Within DFT-PBEsol, CoMo (space group P4/mmm, no. 123) (ε_biax = -1% in the (001) plane) is found to have a density of states within about 0.2 eV of the Fermi level of 0.609 states/eV per atom, a mean Fermi velocity of 5.630 10⁵ m/s, an energy relative to the unstrained cell of 4.131 meV/atom and a mean in-plane stress, positive in tension of -5.116 GPa.
Within hybrid DFT (HSE06), CaYSeS (space group R3m) is found to have a density of states within about 0.2 eV of the Fermi level of 0.305 states/eV per atom, a mean Fermi velocity of 6.926 10⁵ m/s, a shear modulus (Hill average) of 47.04 GPa, a Young's modulus (Hill average) of 115.8 GPa, an elastic constant C11 of 132.3 GPa and an elastic constant C12 of 34.40 GPa.
Within DFT-PBEsol, TaGa2Al3 (space group P-4m2) is found to have a density of states within about 0.2 eV of the Fermi level of 0.450 states/eV per atom.
ordered Mg0.75Cd0.25 (space group Pm-3m, no. 221) was studied in DFT-PBEsol, where its density of states within about 0.2 eV of the Fermi level equals 0.411 states/eV per atom, its Drude plasma energy (mean over directions) equals 8.221 eV and its resistivity times mean free path, ρλ (mean over directions) equals 8.746 10⁻¹⁶ Ω m².
LuCaSe2 (space group R-3m, no. 166) was studied in HSE12s+SOC, where its density of states within about 0.2 eV of the Fermi level equals 0.307 states/eV per atom and its mean Fermi velocity equals 7.346 10⁵ m/s.
MgRh2Li (space group Fm-3m, no. 225) was studied in DFT (r2SCAN), where its density of states within about 0.2 eV of the Fermi level equals 0.981 states/eV per atom and its mean Fermi velocity equals 4.031 10⁵ m/s.
Within hybrid DFT (HSE06), InCuNO (space group Pmc21, no. 26) (remark: doubtful: a missing or small moment may come from starting with too little spin, or none) is found to have a density of states within about 0.2 eV of the Fermi level of 0.139 states/eV per atom.
Within AM05, Heusler MnIr2Al (space group Fm-3m) is found to have a density of states within about 0.2 eV of the Fermi level of 0.602 states/eV per atom, a mean Fermi velocity of 2.505 10⁵ m/s, a spin polarisation near the Fermi level of 97.57 % and a largest spin moment on one atom of 3.325 μB.
AlAuTa2 (space group Cmm2, no. 35) (at the lattice parameters of Ta2AuZn) was studied in rSCAN, where its density of states within about 0.2 eV of the Fermi level equals 0.465 states/eV per atom and its mean Fermi velocity equals 4.303 10⁵ m/s.
Within AM05, InCuNi (space group Amm2, no. 38) is found to have a density of states within about 0.2 eV of the Fermi level of 0.435 states/eV per atom.
In2Rh (space group P4/mmm, no. 123) (at the lattice parameters of CoIn2) was studied in r2SCAN+rVV10, where its density of states within about 0.2 eV of the Fermi level equals 0.405 states/eV per atom and its mean Fermi velocity equals 8.560 10⁵ m/s.
Within r2SCAN+rVV10, Rh2Cr (space group P63/mmc, no. 194) is found to have a density of states within about 0.2 eV of the Fermi level of 0.749 states/eV per atom.
ZnCoLu (space group Imma, no. 74) was studied in WC, where its density of states within about 0.2 eV of the Fermi level equals 0.643 states/eV per atom.
Within BLYP, CuAuCaGe2 (space group I-4m2, no. 119) is found to have a density of states within about 0.2 eV of the Fermi level of 0.334 states/eV per atom.
Ag5Cu2 (space group C2/m, no. 12) was studied in HSEsol+SOC, where its density of states within about 0.2 eV of the Fermi level equals 0.218 states/eV per atom.
PbSiGe6 (space group I-4, no. 82) (ε_biax = +2% in the (001) plane) was studied in optB86b-vdW, where its density of states within about 0.2 eV of the Fermi level equals 0.061 states/eV per atom, its energy relative to the unstrained cell equals 5.689 meV/atom and its mean in-plane stress, positive in tension equals 1.730 GPa.
Within MS0, CuRu3Ti4 (space group Pmmm, no. 47) is found to have a density of states within about 0.2 eV of the Fermi level of 0.583 states/eV per atom.
Within DFT (r2SCAN), ordered Ti0.5Hf0.5Ga0.5Al0.5 (space group Pmmm, no. 47) is found to have a density of states within about 0.2 eV of the Fermi level of 0.637 states/eV per atom and a mean Fermi velocity of 4.885 10⁵ m/s.
Within DFT (r2SCAN), LaCo2B2 (space group I4/mmm) (at 12 GPa) is found to have a density of states within about 0.2 eV of the Fermi level of 0.387 states/eV per atom, a Drude plasma energy (mean over directions) of 4.090 eV, a Drude plasma energy (in the basal plane) of 3.695 eV, a Drude plasma energy (along c) of 4.783 eV, a resistivity times mean free path, ρλ (mean over directions) of 13.62 10⁻¹⁶ Ω m² and a resistivity times mean free path, ρλ (in the basal plane) of 16.17 10⁻¹⁶ Ω m².
Within DFT (r2SCAN), full-Heusler SnPd2Ti is found to have a density of states within about 0.2 eV of the Fermi level of 0.572 states/eV per atom and a mean Fermi velocity of 3.741 10⁵ m/s.
Zr2InC (space group R-3m) was studied in DFT-PBEsol, where its density of states within about 0.2 eV of the Fermi level equals 0.296 states/eV per atom, its mean Fermi velocity equals 5.248 10⁵ m/s, its shear modulus (Hill average) equals 81.53 GPa, its Young's modulus (Hill average) equals 201.5 GPa, its elastic constant C11 equals 267.4 GPa and its elastic constant C12 equals 62.57 GPa.
ZrCo2P2 (space group P-3m1) (+3% uniaxial strain along [11-20]) was studied in vdW-DF3-opt2, where its density of states within about 0.2 eV of the Fermi level equals 0.828 states/eV per atom, its energy relative to the unstrained cell equals 7.110 meV/atom and its uniaxial stress, positive in tension equals 5.733 GPa.
Within r2SCAN-L, ordered Hf0.5Zr0.5Co2 (space group F-43m, no. 216) is found to have a density of states within about 0.2 eV of the Fermi level of 1.339 states/eV per atom.
TiNbMoAl (space group P4mm) was studied in r2SCAN+SOC, where its density of states within about 0.2 eV of the Fermi level equals 0.471 states/eV per atom and its mean Fermi velocity equals 2.883 10⁵ m/s.
Pt5GaP (space group P4/mmm) (-4.5% uniaxial strain along [110]) was studied in DFT (r2SCAN), where its density of states within about 0.2 eV of the Fermi level equals 0.198 states/eV per atom, its energy relative to the unstrained cell equals 37.22 meV/atom and its uniaxial stress, positive in tension equals -18.71 GPa.
MgZrIrNi (space group F-43m) was studied in DFT (LDA), where its density of states within about 0.2 eV of the Fermi level equals 0.575 states/eV per atom and its mean Fermi velocity equals 5.041 10⁵ m/s.
Within DFT (LDA), TiHfSi (space group P4/nmm, no. 129) (+2.4% uniaxial deformation along [110]) is found to have a density of states within about 0.2 eV of the Fermi level of 0.788 states/eV per atom, an energy relative to the unstrained cell of 6.218 meV/atom and a uniaxial stress, positive in tension of 5.360 GPa.
NbZrSi2As2 (space group P4mm, no. 99) (at the lattice parameters of TiNbSi2As2) was studied in hybrid DFT (HSE06), where its density of states within about 0.2 eV of the Fermi level equals 0.204 states/eV per atom.
CmPt2 (space group Fd-3m) was studied in PBEsol+SOC, where its density of states within about 0.2 eV of the Fermi level equals 0.479 states/eV per atom, its largest spin moment on one atom equals 6.399 μB and its largest orbital moment on one atom, in size equals 0.132 μB.
Within DFT (r2SCAN), AlTiC2 (space group P4/mmm, no. 123) is found to have a density of states within about 0.2 eV of the Fermi level of 0.516 states/eV per atom and a mean Fermi velocity of 4.456 10⁵ m/s.
Within hybrid DFT (HSE06), PdPt (space group P63/mmc, no. 194) is found to have a density of states within about 0.2 eV of the Fermi level of 1.198 states/eV per atom and a mean Fermi velocity of 4.154 10⁵ m/s.
Within hybrid DFT (HSE06), Ni2SrSi2N (space group I4/mmm, no. 139) (+3% [100] uniaxial strain, lateral dimensions fixed) is found to have a density of states within about 0.2 eV of the Fermi level of 0.244 states/eV per atom, an energy relative to the unstrained cell of 6.138 meV/atom and a uniaxial stress, positive in tension of 4.609 GPa.